First-principles data

M06-SX run on pyrite-type palladium pernitride, Zr dopant on a Pd site, 1 out of 16 finished: theoretical energy gap between occupied and unoccupied states = 0.000 eV
DD-r2SCANH run on BiSbOS2 in P4/nmm, no. 129, P dopant on a S site (1-fold site), P doping level: 25% (remark: doubtful) finished: theoretical energy gap between occupied and unoccupied states = 0.000 eV, total spin moment per cell = 0.499 Bohr magnetons, largest single-site spin moment (m_max) = 0.199 Bohr magnetons
HSE06 run on ordered NbGa1.5Al1.5 in P-4m2, no. 115, neutral Ga on the Al site (next to 4 Al, 4 Ga and 4 Nb), 32-atom simulation cell finished: theoretical energy gap between occupied and unoccupied states = 0.000 eV
PBEsol run on tiemannite (mercury selenide), Ti dopant on a Hg site, 1 out of 16 (remark: doubtful: the moment doesn't fit the electron count, so bands are partly filled on this k-mesh) finished: theoretical energy gap between occupied and unoccupied states = 0.000 eV
r2SCAN+rVV10 run on Sn4GeS5Se5, neutral S vacancy (site 1 of 5) in a sheet, 30-atom cell (remark: doubtful: the moment doesn't fit the electron count, so bands are partly filled on this k-mesh) finished: theoretical energy gap between occupied and unoccupied states = 0.000 eV
DD-r2SCANH run on gallium(II) sulfide in R-3m, no. 166, Co dopant on a Ga site, 1 out of 14 finished: theoretical energy gap between occupied and unoccupied states = 1.194 eV, total spin moment per cell = 2 Bohr magnetons, largest single-site spin moment (m_max) = 2.269 Bohr magnetons
r2SCAN+rVV10 run on Sn2Pt3SSe9 in P3m1, no. 156, neutral Se vacancy (site 7 of 9), 45-atom simulation cell finished: theoretical energy gap between occupied and unoccupied states = 0.000 eV
HSE06 run on potassium strontium rhodium hydride (KSrRhH6) in F-43m, no. 216, Ru dopant on a Rh site, 1 out of 8 finished: theoretical energy gap between occupied and unoccupied states = 1.940 eV, total spin moment per cell = 1 Bohr magnetons, largest single-site spin moment (m_max) = 0.947 Bohr magnetons
rVV10 run on γ-InSe in R3m, Cr substituting for Se (site 2 of 2), 1 in 14 finished: theoretical energy gap between occupied and unoccupied states = 0.000 eV
PBEsol run on TiRhCuSn intermetallic in F-43m, no. 216, neutral Cu vacancy, 32-atom simulation cell finished: theoretical energy gap between occupied and unoccupied states = 0.000 eV
HISS run on Li2VGeO5 in P4/nmm, no. 129, Mg dopant on a Li site, Mg doping level: 25% finished: theoretical energy gap between occupied and unoccupied states = 3.343 eV, total spin moment per cell = 3 Bohr magnetons, largest single-site spin moment (m_max) = 1.570 Bohr magnetons
WC run on barium strontium silicide (BaSrSi) in Pnma, no. 62, Y dopant on a Ba site, 1 out of 8 (remark: doubtful: the moment doesn't fit the electron count, so bands are partly filled on this k-mesh) finished: theoretical energy gap between occupied and unoccupied states = 0.000 eV
PBEsol run on Hg5ZnS3Se3 in P3m1, no. 156, Sb dopant on a S site (site 3 of 3), 1 out of 9 finished: theoretical energy gap between occupied and unoccupied states = 0.000 eV
LDA run on InAl2AsSb2 in P1, no. 1 finished: theoretical energy gap between occupied and unoccupied states = 0.138 eV
optB88-vdW run on cinnabar-type cadmium telluride finished: theoretical energy gap between occupied and unoccupied states = 0.091 eV
PBEsol run on InGa5BAs7 in R3m, no. 160 finished: theoretical energy gap between occupied and unoccupied states = 0.000 eV